First-principles data

r²SCAN predicts that non-crystalline Zr–Hf–Ba–O–N (20 at.% Zr, 14 at.% Hf, 3 at.% Ba, 47.3 at.% O and 15.8 at.% N) (remark: a learned potential made the glass) has a static dielectric constant of 24.2.
r2SCAN with HSE06's shift predicts that amorphous Ta81Hf19 oxide (remark: a learned potential made the glass) has a theoretical Tauc gap of 4.77 eV and a refractive index at 633 nm of 2.088.
r2SCAN with HSE06's shift predicts that non-crystalline Sn–Zr–O (25.3 at.% Sn, 8 at.% Zr and 66.7 at.% O) (remark: a learned potential made the glass) has a theoretical Tauc gap of 2.93 eV and a refractive index at 633 nm of 2.091.
r2SCAN+rVV10 predicts that non-crystalline La–O–N (42.6 at.% La, 44.2 at.% O and 13.2 at.% N) (remark: a learned potential made the glass) has a density of 6.081 g/cm³, a Young's modulus of 70.7 GPa, a mean coordination of the cations of 5.74, a mean bond length of 2.451 Å and a formation energy of -3.06 eV/atom.